First-principles data

Within r²SCAN, interstitial H in a Pt(111)/m-HfO₂(010)/Pt(111) stack (electrode side of interface 1, 3.8 Å from the interface, 9.4×10¹³ /cm²) (remark: one site in one model; only metastable here) is found to have a H–Pt bond length, the shortest bond of the H atom of 1.76 Å and a Bader partial charge of H of -0.04 e.